[rev-vdW-DF2//r²SCAN+rVV10] α-cristobalite SiO2(101) with 4.9 single silanols per nm², reaction O-Hf(NEt2)3* + NH3 → O-Hf(NH2)(NEt2)2* + HNEt2 (co-reactant's ligand exchange; following O-H* + Hf(NEt2)4 → O-Hf(NEt2)3* + HNEt2; the grafted Hf is bonded to one O and one OH of the surface), 1.63 nm² cell (remark: r2SCAN+rVV10 missed its lab check on barriers; a higher saddle may lie on the way; a lower path may exist): Ea (relative to the adsorbed state) = 1.11 eV, ETS relative to separated reactants = 0.46 eV, ΔE‡_rev (adsorbed products) = 0.51 eV
[HSE06-D3(BJ)//r²SCAN+rVV10] clean Si(001)-(2×1) surface, reaction Si2H6(g) → Si2H5* + H* (dissociative adsorption; Si2H5 goes to the C atom and H to the Si atom) at the two atoms of one dimer (bare Si and bare C), 2.36 nm² cell (remark: r2SCAN+rVV10 missed its lab check on barriers): Ea (relative to the adsorbed state) = 0.05 eV, ETS relative to separated reactants = -0.64 eV, ΔE‡_rev = 2.11 eV, overall activation energy, largest rise from any state to a later one = 0.05 eV
[RPBE//r²SCAN+rVV10] Si(110) surface with H termination, reaction GeCl2(g) + H* → GeHCl2* (insertion in a surface bond) at a surface Si atom, 1.25 nm² cell (remark: not checked against measurements): Ea (relative to the adsorbed state) = 1.45 eV, ETS relative to separated reactants = 1.54 eV, ΔE‡_rev = 1.52 eV, overall activation energy, largest rise from any state to a later one = 1.54 eV
[RPBE//r²SCAN+rVV10] Ru(0001) with 1.0 Cl per nm² on its terrace, etch step *RuCl2 + *Cl → RuCl3(g) (the Ru is an adatom, and takes Cl from the terrace), 1.01 nm² cell (remark: not checked against measurements; its electronic state is in doubt; the products lie above the transition state; the saddle covers only part of the step; the saddle may be that of another motion): Ea = 0.70 eV
[r²SCAN+rVV10] Si0.5Ge0.5 (100) (2x1, H termination, 1 H/dimer atom), reaction Si-H* + MoO2Cl2 → Si-MoO2Cl* + HCl (ligand exchange on a hydrogen-ended surface), 1.22 nm² cell (remark: not checked against measurements; one random arrangement of the alloy): Ea (relative to the adsorbed state) = 1.28 eV, ETS relative to separated reactants = 0.82 eV, ΔE‡_rev (adsorbed products) = 0.52 eV, overall reaction barrier, maximum energy rise from any state to a subsequent state, including product desorption = 1.28 eV
[r²SCAN+rVV10] β-Si3N4(10-10) with 4.5 × 10¹⁴ NH2/cm² and 4.5 × 10¹⁴ NH/cm², etch step (*N)3Si(NH2) + HF(g) → (*N)3SiF + NH3(g) (HF replacing NH2, with a neighbouring group of the surface as the proton's relay), 1.32 nm² cell (remark: this method missed its lab check on barriers; a higher saddle may lie on the way; the saddle covers only part of the step): forward barrier from the adsorbed state = 0.64 eV, TS energy relative to isolated reactants = -0.26 eV, ΔE‡_rev (adsorbed products → TS) = 1.26 eV
[r²SCAN+rVV10] Al2O3 in the amorphous state, reaction Al-O + CH3OH → Al-OCH3 + H-O of one molecule with one Al-O bond, at one 2.08 Å bond picked for a low transition state, with the attacked Al bonded to 5 O, and the leaving O to 3 Al at angles of 88° and 125° to the bond (remark: barely checked against measurements; a learned potential made the glass; other bonds change too; probably about 0.2 eV too low, to judge by coupled cluster on molecules; the search is unsure in glasses with a metal; next to no barrier is left with zero-point energy; the attacked bond doesn't fully break; a higher saddle may lie on the way): barrier height from the molecule's lowest-energy configuration adjacent to the bond = 0.05 eV
[RPBE//r²SCAN+rVV10] H-terminated Si(001)-(2×1) except at the reaction site, reaction SiH2Cl2(g) → SiH2Cl* + Cl* (dissociative adsorption; SiH2Cl goes to the As atom and Cl to the Si atom) at the two atoms of one dimer (bare Si and bare As), 2.36 nm² cell (remark: r2SCAN+rVV10 missed its lab check on barriers; a barrierless path may exist; a lower path may exist): Ea (relative to the adsorbed state) = 0.89 eV, ETS relative to separated reactants = 1.17 eV, ΔE‡_rev = 0.73 eV, overall activation energy, largest rise from any state to a later one = 1.17 eV